We ran DFT-PBE on rock-salt PrAs and found that its enthalpy of formation is -1.50 eV/atom. Experiment gives it a formation enthalpy of -73.4 kcal/mol (NaCl structure).
We ran MS2 on hexagonal LaBr3 and found that its a-axis lattice constant is 8.026 Å and its cell length c is 4.504 Å. Experiment gives it a = 7.97, c = 4.51 Å (Y(OH)3 type).